Computed values

crystal  space group  system  functional  remark  result
KLaZr2O6  No. 38  -  DFT-PBEsol  doubtful  electron effective mass m* 0.70 mₑ
HgMoF6  No. 148  -  PET-OMat-S (machine-learned potential)  doubtful: it relaxed to a cell whose proportions differ from the given one's by over 8%  volume per atom 24.9 A^3/atom
AuAl8  No. 139  +0.75% equibiaxial strain in (100)  r2SCAN-L  -  density of states within about 0.2 eV of the Fermi energy 0.330 states/eV per atom
Hf3VFe8  No. 160  -  PBEsol+DMFT  -  maximum long-time d-shell magnetic moment in the paramagnetic phase 1.025 μB; maximum instantaneous local moment of a d shell 2.205 μB; mass enhancement m*/m 2.236
ordered Hf0.75Ti0.25P  No. 187  P-6m2-ordered, unlike-pair fraction 0%  PET-OMAD-S (machine-learned potential)  -  formation enthalpy -1.34 eV per atom
Ir3Zn4  R-3m  -  PET-OMat-S (machine-learned potential)  -  softest optical mode frequency at q = 0 (negative if unstable) 67.94 cm^-1
CaC2-II  No. 15  -  PBEsol+D3  -  theoretical band gap 1.74 eV
Hf3Mn2Pd  No. 123  +1% equibiaxial strain in (110)  SevenNet-0 (machine-learned potential)  -  total energy per atom referenced to zero strain 1.645 meV/atom; average in-plane stress (σ_xx + σ_yy)/2 (tensile > 0) 1.572 GPa
ordered Cs0.5K0.5HBr2  No. 97  -  DFT-HSE06  doubtful  hole conductivity effective mass (directional harmonic mean) 1.233 mₑ
AmOCl  No. 129  uniaxially strained by +1.5% along [110]  PBEsol+SOC  doubtful  theoretical band gap 0.00 eV
Hf2Ti2SnS10  No. 12  +1.6% equibiaxial strain in (100)  rev-vdW-DF2  -  volume per atom 21.6 A^3/atom
ordered Hf0.25Zr0.25Ti0.5Se2  -  2D form  DFT-HSE06  -  conduction band minimum below the vacuum level 5.18 eV